First-principles data

DFT (r2SCAN) predicts that orthorhombic TaWV2Se8 (Imm2) (non-spin-polarized) has an electronic DOS in a window of about ±0.4 eV centered on the Fermi energy of 0.612 states/eV per atom.
DFT-PBEsol predicts that monoclinic Sr2Ca2Ga3GeN4 (Pm) has an electronic DOS in a window of about ±0.4 eV centered on the Fermi energy of 0.175 states/eV per atom.
TM gives Hf3TiP4 (P3m1) an electronic DOS in a window of about ±0.4 eV centered on the Fermi energy of 0.313 states/eV per atom.
vdW-DF-cx predicts that orthorhombic W6CoPtNi4 (Amm2) ((100) in-plane biaxial strain of -3%) has an electronic DOS in a window of about ±0.4 eV centered on the Fermi energy of 0.804 states/eV per atom.
DFT-PBEsol gives monoclinic Ni3AlAg2Cu9 (Cm) an electronic DOS in a window of about ±0.4 eV centered on the Fermi energy of 0.525 states/eV per atom, a spin polarization near the Fermi level of -1.90 % and a highest spin moment of any atom of 0.038 μB.
HISS+SOC gives monoclinic CoPtIr2Ge2Si6 (Pm) (-3% biaxial strain parallel to (001), zero out-of-plane strain) an electronic DOS in a window of about ±0.4 eV centered on the Fermi energy of 0.201 states/eV per atom.
vdW-DF-cx predicts that In5AlP2As4 (P4mm) has an electronic DOS in a window of about ±0.4 eV centered on the Fermi energy of 0.459 states/eV per atom.
r²SCAN+D3(BJ)-ATM+SOC gives trigonal AgAuCu3In (P-3m1) (ordering with P-3m1 symmetry, 0% of pairs unlike) an electronic DOS in a window of about ±0.4 eV centered on the Fermi energy of 0.284 states/eV per atom and a relative energy vs. P3m1 ordering of 24.47 meV atom⁻¹.